| crystal | space group | case | method | remark | result |
|---|---|---|---|---|---|
| IrMn3Si | P213 | - | PBEsol | - | calculated Eg 0.00 eV |
| KAgF6 | R-3m | Cd substituting for Ag, 1 in 4 | PBEsol+D3(BJ) | - | total magnetization of the cell 3.001 μ_B; maximum atom-resolved spin moment 0.359 μ_B |
| WC-type niobium nitride | P-6m2 | palladium dopant on a niobium site, substitution level 1/18 | SOGGA | - | DOS within ~0.4 eV of EF 0.200 states/eV per atom |
| Li8N2Te | I41md | bismuth dopant on a tellurium site, substitution level 1/4 | r2SCAN | - | a 7.171 angstrom; average distance from the impurity site to the 12 nearest atoms 2.963 angstrom; volume change per atom 0.493 % |
| Ag2F10MgZn3 | Cm | - | HSE06 | - | heat of formation -2.35 eV per atom |
| HgMg3Se4 | P-43m | arsenic dopant on a selenium site, substitution level 1/16 | r2SCAN+rVV10 | - | calculated maximum gap around the Fermi energy 1.541 eV; calculated ε(lowest unoccupied) − ε(highest occupied) 0.000 eV |
| (100) Al4InPSb4 surface | I-4 | 9.6 Å slab | PBEsol | - | surface formation energy 0.88 J m-2 |
| (010) BaBrHO surface | Pnma | 8.6 Å slab | LDA | - | conduction band minimum below the vacuum level 2.38 eV |
| BaInSrZn6 | P3m1 | - | SCAN+rVV10 | doubtful: it includes the strain energy of another functional's geometry | heat of formation -0.23 eV per atom |
| IrNb3 | Pm-3n | - | SCAN | - | DOS within ~0.4 eV of EF 0.676 states/eV per atom |
| (001) HfSbTi2 surface | Cmcm | 3.9 Å slab | PBEsol | - | E_vac − EF 4.03 eV |
| HfZrMoZn | P4mm | (110) surface, 11.9 Å film | r2SCAN-L | - | E_vac − EF 4.24 eV |
| La3Ir2PtSn3 | P31m | Ga substituting for Sn, 1 in 9 | HSE06 | - | DOS within ~0.4 eV of EF 0.424 states/eV per atom |
| In3AlP3As | Cm | - | HSEsol | - | calculated maximum gap around the Fermi energy 1.646 eV; calculated ε(lowest unoccupied) − ε(highest occupied) 1.646 eV |
| Fe8Sn | I4/mmm | - | r2SCAN | doubtful: it relaxed to a cell whose proportions differ from the given one's by over 8% | heat of formation 0.12 eV per atom |
| Mg2TaPt3 | P4/mmm | (110) surface, 8.1 Å film | PBEsol | - | DOS within ~0.2 eV of EF 0.586 states/eV per atom |
| Ti2CSb | R-3m | (11-20) surface, 9.6 Å film | SevenNet-l3i5 (machine-learned potential) | - | surface formation energy 1.49 J m-2 |
| O6SnTa2 | C2/c | germanium dopant on a tin site, substitution level 1/4 | HSE06 | - | a 17.17 angstrom; b lattice parameter 4.866 angstrom; c-axis length 5.563 angstrom; volume change per atom -0.638 % |
| Nb5Ta4 | I4/mmm | - | MACE-MPA-0 (machine-learned potential) | - | bulk modulus B0 175 GPa |
| GaPd2SrZn | I-4m2 | neutral palladium vacancy, supercell of 25 atoms | r2SCAN | - | DOS within ~0.4 eV of EF 0.426 states/eV per atom |
| Rb3BAs2 | C2/c | (110) surface, 6.5 Å film | HISS | - | conduction band minimum below the vacuum level 1.39 eV |
| (11-20) HfN4Ti2Zr surface | R-3m | 6.2 Å slab | PBEsol | - | surface formation energy 2.96 J m-2 |
| As2Ga5N2P | Cm | neutral arsenic vacancy (site 2 of 2), supercell of 30 atoms | r2SCAN | - | average displacement of first-nearest-neighbor atoms away from the defect site -0.297 angstrom; displacement d_max of the most displaced host atom 0.392 angstrom |
| (10-10) Co4Pd surface | P-3m1 | 8.8 Å slab | r2SCAN | - | DOS within ~0.2 eV of EF 0.763 states/eV per atom; spin polarisation of the electronic states near the Fermi level -64.72 %; maximum atom-resolved spin moment 2.112 μ_B |